Simulation summary

r²SCAN+U run on Mn₂FeWO₆ (space group No. 1) finished: ρ = 6.49 g/cm^3, formation energy with respect to competing phases = 28 meV/atom